Calculated properties

- O1-NiO2, C2/m symmetry prior to optimization: DFT (LDA) theoretical Eg 0.66 eV
- C20H14N4 (P-1), 1.5 GPa: HSE06+D3 theoretical Eg 2.59 eV